First-principles data

LaAu<sub>2</sub>GeSi in I4mm, tetragonal
functional: WC
electronic density of states near the Fermi level (within about 0.2 eV): 0.272 states/eV per atom

Au2Cu2InSn in I4mm
functional: LDA
electronic density of states near the Fermi level (within about 0.2 eV): 0.294 states/eV per atom

WMoRuNi in Pmmm, orthorhombic
functional: AM05
electronic density of states near the Fermi level (within about 0.2 eV): 0.584 states/eV per atom
average Fermi velocity: 4.995 10⁵ m/s
isotropically averaged Drude plasma energy: 6.137 eV
direction-averaged ρλ: 7.901 10⁻¹⁶ Ω m²

HfNbP in P-62m
functional: PBEsol
electronic density of states near the Fermi level (within about 0.2 eV): 0.948 states/eV per atom
G<sub>H</sub>: 93.96 GPa
Hill Young's modulus E<sub>H</sub>: 242.3 GPa
elastic tensor component C<sub>11</sub>: 299.6 GPa
elastic tensor component C<sub>12</sub>: 152.7 GPa
elastic tensor component C<sub>13</sub>: 129.3 GPa